First-principles data

Within r2SCAN+U, the (110) face of RuCoSr₃O₆ in C2/c (outermost layer Sr, subsurface O and, on the other side, outermost layer O, subsurface Co) is found to have a surface energy γ̄ (mean of top and bottom surfaces) of 1.18 J m-2, a filled surface-state position with respect to the VB maximum of 0.17 eV and an average of the principal surface stresses (mean of both faces, tension positive) of 0.4 N/m.